DFT results

Q: What does r²SCAN on HSE06 geometries give for Si incorporated on the Hf sublattice next to Si incorporated on the Hf sublattice (SiHf–SiHf) in HfZrO4 in Pc, no. 7 (polar orthorhombic phase, Hf and Zr in alternate (001) planes, charge +1, spin 1/2, about C1 symmetry, nucleus: Zr with 7 O at 2.04 to 2.33 Å, 2.33 Å from the atom with the most spin) (remark: a lower, rearranged state exists; the isotropic part is numerically unsure by about 3 MHz; the isotropic part lacks core polarization; in a test radical the isotropic part was over 25% off the all-electron value)?
A: The a_iso(⁹¹Zr) is 6.50 MHz.

Task: estimate the rev-vdW-DF2 result for cyclo[CCHCHCHCHCH]_ad + O_ad → cyclo[CCCHCHCHCH]_ad + OH_ad on the (100) surface of Ir (remark: this method missed its lab check; the barrier may be too low, as DFT didn't follow the whole path).
Answer: activation energy relative to the separately adsorbed reactants 0.79 eV

Q: What does DD-r²SCAN give for Al on Ga's site next to a vacancy of Ga in wurtzite GaN in P63mc (net spin 1 μB at charge -2 and 0 μB at charge -3) (remark: such barriers missed their lab check, and real ones can be far lower)?
A: The classical electron capture barrier at charge -2 from the configuration coordinate diagram is 0.09 eV, the activation barrier for capture of an electron at charge -2, Marcus model is 0.12 eV and the hole capture barrier from Marcus theory (initial charge state -3) is 1.35 eV.

Q: What does r²SCAN on HSE06 geometries give for vanadium incorporated on the Ti sublattice in anatase (TiO2) (charge +2, spin 1/2, about C1 symmetry, nucleus: O with 2 Ti at 2.07 to 2.23 Å and 1 V at 2.09 Å, with the most spin) (remark: a lower, rearranged state exists)?
A: The nuclear quadrupole coupling constant of ¹⁷O is -12.9 MHz and the spin density integrated over the atom's Voronoi cell is 0.830 electrons.

Q: What does r²SCAN+rVV10 give for the band of the symmetric C-H stretch of CH3 bonded to Si (3 modes per cell) at the reacting site after the step O-H* + SiMe3(NMe2) → O-SiMe3* + HNMe2 on α-quartz SiO2(10-10) with 7.6 vicinal silanols per nm² (1.3 nm² cell) (remark: such values missed their lab check in r2SCAN+rVV10; the product may have lower forms)?
A: The intensity-weighted harmonic frequency ΣI_iω_i/ΣI_i is 3022 cm⁻¹, the anharmonicity-corrected wavenumber (Morse model) is 2897 cm⁻¹ and the vibrational wavenumber in the harmonic approximation with hydrogen exchanged for deuterium is 2172 cm⁻¹.

Q: What does PBE0-D3(BJ)//ωB97X-D3(BJ) give for the gas-phase reaction BBr3 + CH3C(O)OH → BBr2OC(CH3)(O) + HBr (remark: the same calculation in ωB97M-V missed its lab check on activation energies; the saddle lies below the separated products)?
A: The activation enthalpy at 298 K relative to the separated reactants on the singlet surface is -31.7 kJ mol⁻¹.

Q: What does r2SCAN give for F incorporated on the O sublattice next to a H interstitial defect (F_O–H_i) in alpha-Al2O3 (net spin 0 μB at charge +2 and 1 μB at charge +1, in a metastable form at charge +2) (remark: one charge is never the lowest (negative U); the pair isn't bound at some charges; from an extrapolated curve; such values missed their lab check)?
A: The structural relaxation energy of the q = +1 state from the atomic positions of the q = +2 state is 4.35 eV.

Q: What does LAK on r²SCAN geometries give for an H atom (neighbours Zn at 1.62 Å (which has 3 O), In at 1.84 Å (4 O); nearest O at 2.44 and 2.70 Å) at an O vacancy with one H 2.9 Å away (charge 0; as H on metal; the missing O was bonded to 3 In; the metals nearest to the vacant site are In at 2.1 Å, In at 2.5 Å, In at 2.6 Å, Ga at 2.7 Å and Ga at 3.1 Å) in a-In–Ga–Zn–O with cation ratio In:Ga:Zn = 2:1:3 (remark: not checked against measurements; a learned potential made the glass; the structure isn't a minimum in HSE06; it may ionize in a larger cell; this form is never the stable one in HSE06)?
A: The ¹H isotropic hyperfine parameter a is 31.6 MHz, the weakest principal hyperfine coupling to the hydrogen-1 nucleus is 29.8 MHz, the principal hyperfine parameter Aii of ¹H (second largest in magnitude) is 30.1 MHz and the principal ¹H hyperfine coupling constant of greatest magnitude is 34.8 MHz.

Task: estimate the PBEsol result for Al on the W site at the coincidence interface between tetragonal WSi2(110) and Ta-terminated TaN(0001) in the WC structure (one solute atom per 0.71 nm², matched at 4:9 surface cells, rotated by 0.2°, TaN strained by 3.1% and 2.3%) (remark: the same calculation in r2SCAN missed its lab check; an idealized interface, with no sites tried inside the TaN; the conductor would break within itself first).
Answer: change in ideal work of separation per segregant atom, Rice-Wang thermodynamic model, segregant on the TaN fracture surface (negative if embrittling) -0.55 eV

Task: estimate the r²SCAN+rVV10 result for the ligand transfer Cl* + HBr → Br* + HCl, which hands Br to a top Ni atom (originally bonded to 5 Cl) on (10-14) facet of NiCl2 (1.44 nm² cell) (remark: this method missed its lab check on barriers; the saddle may be that of another motion).
Answer: activation barrier relative to the adsorbed state 1.40 eV, apparent activation barrier relative to the separated reactants 1.00 eV and transition-state energy relative to the adsorbed products 0.18 eV

Task: estimate the HSE06 result for S on O's site next to Si on Hf's site in monoclinic HfO2 in P21/c (charge +1, spin 1/2, on the O site with 4 Hf at a mean 2.20 Å, about C1 symmetry, nucleus: O with 1 Si at 1.76 Å and 2 Hf at 2.12 to 2.19 Å, 2.62 Å from the atom with the most spin) (remark: this charge is never the stable one).
Answer: local p-channel spin population (PAW-sphere projection) 0.010 electrons

Q: What does LDA give for antipolar orthorhombic (Pbca) Hf0.5Zr0.5O2 doped with 12.5 cat.% Ce (clamped to the polar phase's (111) plane at +2% biaxial strain, in its own lowest orientation, one quasi-random Hf14Zr14Ce4O64 cell) (remark: not checked against measurements)?
A: The calculated band gap (counting any defect levels) is 2.04 eV.

Task: estimate the RPBE on r²SCAN+rVV10 geometries result for a shorted capacitor of polar (Pca21) ZrO2 (111) between Ru(0001) electrodes (6 cation planes thick, hcp Ru strained to fit the film, abrupt single-domain model, polarization counted from cubic fluorite, with 1/2 O removed for each outermost cation at its top interface, polarized toward the top interface) (remark: not checked against measurements).
Answer: E⊥ in the film (normal to the film plane, negative if opposing P) -0.8 MV/cm

Q: What does RPBE on rescaled r²SCAN geometries give for the Al-P pair (Al on Ru's site and P on Ru's site) in Ru in P63/mmc (96-site supercell) (remark: the same calculation in r2SCAN missed its lab check on indium's pairs in Cu and Ag; the interaction reaches far, so further shells and periodic images may matter)?
A: The E_bind for the most energetically favourable geometry found (positive if bound) is 0.134 eV.

Task: estimate the r2SCAN result for Se incorporated on the As sublattice next to a Ga monovacancy (SeAs–VGa) in zinc-blende GaAs (charge -2, atom: Ga with 3 As at 2.45 to 2.46 Å and 1 Se at 2.48 Å, 2.5 Å from the defect).
Answer: net Bader charge on Ga in the ground state 0.72 e and defect-induced change in the Bader charge on gallium 0.05 e

Q: What does B2GP-PLYP-D3(BJ)//ωB97X-D3(BJ) give for the gas-phase dissociative ionization e⁻ + SbH2(OtBu) → SbH(OtBu) + H⁺ + 2 e⁻ (remark: not checked against measurements)?
A: The thermochemical reaction threshold ΔE(0 K) is 16.19 eV.